1. hexagonal MoN2W (#174): r²SCAN volume 10.9 Å³ per atom
2. cerium tritelluride, 2D sheet, -2% equibiaxial in-plane strain: r²SCAN+rVV10 work function 4.70 eV